Compound & Space group & Case & Method & Remark & Result \\
\hline
LuSeO3F & P21/m & (100) surface, 8.5 Å film & HSE06 & - & calculated smallest direct gap 5.903 eV \\
monoclinic CaTiGeO₅ & No. 15 & S at the O position (S_O) (next to 1 Ge), substituted fraction x = 1/20 & HISS & doubtful: the cell isn't fully relaxed & calculated widest gap near the Fermi level 4.890 eV; calculated gap between filled and empty levels 4.890 eV \\
Sr3RuC4 & C2/m & (010) surface, 5.6 Å film & PBEsol & - & work function 3.4 eV \\
tetragonal Sc₂InN₃ & No. 129 & (100) face, d_slab = 9.6 Å & PET-OMat-S (machine-learned potential) & - & surface energy 2.1 J/m² \\
CsHSe & R3m & (11-20) surface, 14.0 Å film & PBEsol & - & surface energy 0.2 J/m² \\
L10 VIr & No. 123 & Cu at the Ir position (Cu_Ir), substituted fraction x = 1/16 & HSE03 & doubtful: the cells may differ in a second way, such as a distortion that only some of them made, so their differences needn't come from the stated change & density of states within about 0.4 eV of the Fermi level 0.659 states/eV per atom \\
Nb4InC2P & P-6m2 & S substituting for P, 1 in 4 & HSE06 & - & density of states within about 0.4 eV of the Fermi level 0.338 states/eV per atom \\
monoclinic Hf₂PdNiSi₄ & No. 6 & Ge at the Si position (Ge_Si) (site 4 of 4), substituted fraction x = 1/16 & vdW-DF-C09 & doubtful: it includes the strain energy of another functional's geometry & substitution energy 0.2 eV \\
tetragonal NdCoSb₂ & No. 129 & (100) face, d_slab = 4.3 Å & MACE-MPA-0 (machine-learned potential) & - & surface energy 0.7 J/m² \\
hexagonal Mg₃Ga & No. 187 & (112̄0) face, d_slab = 9.5 Å & HSE06 & doubtful & density of states within about 0.2 eV of the Fermi level 0.350 states/eV per atom \\
trigonal Ca₉Bi₃N₂ & No. 164 & neutral Ca vacancy (V_Ca) (13-fold site), 28-atom supercell & BLYP & - & density of states within about 0.4 eV of the Fermi level 0.167 states/eV per atom \\
tetragonal Au₅CuBi & No. 123 & Zn at the Cu position (Zn_Cu), substituted fraction x = 1/4 & HSE06 & - & substitution energy -0.4 eV \\
cubic perovskite BaFeO₃ & - & Ge at the Fe position (Ge_Fe), substituted fraction x = 1/7 & PBEsol+DMFT & - & largest lasting moment of a d shell in the paramagnet 3.819 μB; largest instantaneous moment of a d shell 3.956 μB \\
rhombohedral Ti₃Al₂ & No. 166 & neutral C interstitial (Cᵢ), supercell size: 35 atoms, chemical potential limit: Ti-rich & LDA & doubtful: it includes the strain energy of another functional's geometry & defect formation energy -0.6 eV \\
trigonal HfV₃In₂C₂ & No. 156 & (112̄0) face, d_slab = 4.6 Å & r2SCAN+rVV10 & - & surface energy 2.3 J/m² \\
BeGeN₂ & - & (110)-oriented film, thickness t ≈ 7 Å (ordered-cell indices), Ca substitution at the outermost Be sites & rVV10 & - & calculated band gap 0.8 eV \\